First-principles data

* ScHO2 in Cmc2_1, 2D form, 2L: r²SCAN+D3(BJ) CBM depth below vacuum 0.66 eV